At the HSE06 with spin–orbit coupling level, Al$_{0.875}$Ga$_{0.125}$As$_{0.1875}$P$_{0.8125}$/In$_{0.0625}$Al$_{0.9375}$As$_{0.375}$P$_{0.625}$, coherently strained to (110)-oriented GaP shows a conduction band offset (In$_{0.0625}$Al$_{0.9375}$As$_{0.375}$P$_{0.625}$ relative to Al$_{0.875}$Ga$_{0.125}$As$_{0.1875}$P$_{0.8125}$) of -0.084 eV, a valence band offset (Al$_{0.875}$Ga$_{0.125}$As$_{0.1875}$P$_{0.8125}$ relative to In$_{0.0625}$Al$_{0.9375}$As$_{0.375}$P$_{0.625}$) of -0.208 eV, a computed band gap E$_g$ of Al$_{0.875}$Ga$_{0.125}$As$_{0.1875}$P$_{0.8125}$ of 1.999 eV and a computed band gap E$_g$ of In$_{0.0625}$Al$_{0.9375}$As$_{0.375}$P$_{0.625}$ of 1.707 eV.
According to r²SCAN with HSE06 band edges, HfSi on Si(111), with segregated Ba (remark: this method failed its lab check) has an electron barrier height of -0.02 eV and a hole barrier height of 1.14 eV.
According to r²SCAN+rVV10, I41md TaAs(103) on P6/mmm TaB2(10-11) has a work of separation per unit area of 1.75 J/m², a minimum interfacial distance of 2.05 Å and a ΔΦ (TaAs relative to TaB$_2$) of 0.38 eV.
At the r²SCAN+rVV10 level, the Ca$_2$N–ML HfS$_2$ interface shows a W$_{ad}$ (unrelaxed) of 2.180 J/m², a sheet-to-surface distance of 2.238 Å, a work function Φ of the contact of 3.587 eV and an E$_{vac}$(with sheet) − E$_{vac}$(without sheet) of 1.357 eV.